According to HISS, a vacancy on the P sublattice (V_{P}) in zinc-blende gallium(III) phosphide (total magnetization (μB): 1 for q = +2, 0 for q = +1) (remark: one charge is never the lowest (negative U)) has a generalised configuration coordinate offset ΔQ between the +2 and +1 charge states of 6.56 amu^½ Å and a largest atom displacement on changing charge state, +2/+1 of 0.51 Å.

At the hybrid DFT (HSE06) level, a N substitutional on O (N_{O}) in o-hafnia in Pca21 (4-fold Hf-coordinated O site, mean distance 2.18 Å, total magnetic moment 0 μB for q = +5 and 1 μB for q = +4, metastable configuration for q = +5) (remark: it has rearranged away from the named sites; one charge is never the lowest (negative U); an unsure charge correction; a lower structure may be missing) shows a generalised configuration coordinate offset ΔQ between the +5 and +4 charge states of 3.29 amu^½ Å and a largest atom displacement on changing charge state, +5/+4 of 0.18 Å.

According to DFT (r2SCAN), a substitutional Al atom adjacent to a substitutional S atom (Al_{Si}–S_{Si}) in diamond cubic silicon (total magnetization (μB): 0 for q = +1, 1 for q = 0) has a generalised configuration coordinate offset ΔQ between the +1 and 0 charge states of 1.72 amu^½ Å and a largest atom displacement on changing charge state, +1/0 of 0.19 Å.

According to hybrid DFT (HSE06), H interstitial close to the Si(111)/SiO2 interface (5.2 Å deep in the amorphous SiO2 measured from interface #1, number of H bonds 1 for charge +1 e and 1 for charge -1 e) (remark: one site in one model; its rebonding leaves an atom further out short of a bond; the defect moves or rebonds away from this site; this method missed its lab check) has a mass-weighted structural difference between the equilibrium geometries in charge states 0 and -1 of 2.8 amu^½ Å.